| Compound | Space group | Theory | Remark | Bulk modulus B_0 [GPa] |
|---|---|---|---|---|
| Mn2 Ru1 Ti2 | R-3m | MACE-MPA-0 (machine-learned potential) | doubtful: it relaxed to a cell whose proportions differ from the given one's by over 8% | 169 |